Crystal	System	Functional	Remark	Thermochemical threshold at 0 K [eV]
NbF⁺ formation from gas-phase NbF2 (e⁻ + NbF2 → NbF⁺ + F + 2e⁻)	-	PBE0-D3(BJ)//ωB97X-D3(BJ)	not checked against measurements	13.83
the gas-phase dissociative ionization e⁻ + Ir(CNMe) → Ir⁺ + CNMe + 2 e⁻	CNMe: methyl isocyanide	B2GP-PLYP-D3(BJ)//ωB97X-D3(BJ)	not checked against measurements; a ground state's spin is unsure	11.78
the gas-phase dissociative electron attachment e⁻ + TiI4 → TiI3 + I⁻	-	CCSD(T)//ωB97X-D3(BJ)	not checked against measurements; some of this molecule's thresholds have a large triples correction	-0.32
gas-phase dissociative electron attachment e⁻ + NsBu2 → CH3CH2CH(CH3)N⁻ + CH3CHCH2CH3	parent molecule: di-sec-butylaminyl radical	r2SCAN-D4//ωB97X-D3(BJ)	not checked against measurements	2.53
the gas-phase dissociative ionization e⁻ + MoCl(OH) → MoCl⁺ + OH + 2 e⁻	-	ωB97M-V//ωB97X-D3(BJ)	not checked against measurements	12.02
gas-phase dissociative ionization e⁻ + As(OMe) → As + OCH3⁺ (rearranged) + 2 e⁻	-	B2GP-PLYP-D3(BJ)//ωB97X-D3(BJ)	not checked against measurements	9.90
dissociative ionization of gaseous YH2(NH2) into YH(NH2) + H⁺ + 2 e⁻ by electron impact	-	PBE0-D3(BJ)//ωB97X-D3(BJ)	not checked against measurements	16.54
gas-phase dissociative ionization e⁻ + MoCp2Me → MoCpMe⁺ + Cp + 2 e⁻	-	ωB97M-V//ωB97X-D3(BJ)	not checked against measurements	10.35
gas-phase dissociative ionization e⁻ + LaCl2(SMe) → LaCl(SMe)⁺ + Cl + 2 e⁻	-	CCSD(T)//ωB97X-D3(BJ)	not checked against measurements	10.86
gas-phase ion-pair formation e⁻ + HfF(NMe2)3 → Hf(NMe2)3⁺ + F⁻ + e⁻	-	PBE0-D3(BJ)//ωB97X-D3(BJ)	not checked against measurements	8.93
the gas-phase dissociative electron attachment e⁻ + SbO2(OH) → SbO(OH) + O⁻	-	r2SCAN-D4//ωB97X-D3(BJ)	not checked against measurements	0.86
gas-phase dissociative ionization e⁻ + ZrCl3(acac) → ZrCl2(acac) + Cl⁺ + 2 e⁻	acac: acetylacetonato	B2GP-PLYP-D3(BJ)//ωB97X-D3(BJ)	not checked against measurements	17.18
gas-phase DEA reaction WH2Cl + e⁻ → WH2 + Cl⁻	-	r2SCAN-D4//ωB97X-D3(BJ)	not checked against measurements	0.94
the gas-phase dissociative ionization e⁻ + BH → B⁺ + H + 2 e⁻	-	r2SCAN-D4//ωB97X-D3(BJ)	not checked against measurements	12.05
WFCl3⁻ + F dissociation channel of electron attachment to an isolated WF2Cl3 molecule	-	ωB97M-V//ωB97X-D3(BJ)	not checked against measurements	2.21
the gas-phase dissociative ionization e⁻ + GeF4(py) → GeF3(py)⁺ + F + 2 e⁻	py: pyridine	ωB97M-V//ωB97X-D3(BJ)	not checked against measurements	11.43
gas-phase ion-pair formation e⁻ + AuMe(PF3) → AuMe⁺ + PF3⁻ + e⁻	-	PBE0-D3(BJ)//ωB97X-D3(BJ)	not checked against measurements	11.05
dissociative ionization of gaseous SFCl into SF + Cl⁺ + 2 e⁻ by electron impact	-	r2SCAN-D4//ωB97X-D3(BJ)	not checked against measurements	15.88
gas-phase ion-pair formation e⁻ + GaMe2(SMe) → GaMe2⁺ + SMe⁻ + e⁻	-	ωB97M-V//ωB97X-D3(BJ)	not checked against measurements	7.65
gas-phase dissociative electron attachment e⁻ + Ga(MeCp)Me → Ga(MeCp) + CH3⁻	-	ωB97M-V//ωB97X-D3(BJ)	not checked against measurements	0.23
the gas-phase dissociative ionization e⁻ + InEtCl → InEt⁺ + Cl + 2 e⁻	-	B2GP-PLYP-D3(BJ)//ωB97X-D3(BJ)	not checked against measurements	9.72
gas-phase dissociative ionization e⁻ + SiH2(SiMe3) → SiH(SiMe3)⁺ + H + 2 e⁻	-	PBE0-D3(BJ)//ωB97X-D3(BJ)	not checked against measurements	10.41
Cl⁻ + InClBr⁺ ion-pair channel of gas-phase InCl2Br under electron impact	-	B2GP-PLYP-D3(BJ)//ωB97X-D3(BJ)	not checked against measurements	8.03
F⁻ + TaHF2⁺ ion-pair channel of gas-phase TaHF3 under electron impact	-	PBE0-D3(BJ)//ωB97X-D3(BJ)	not checked against measurements	10.83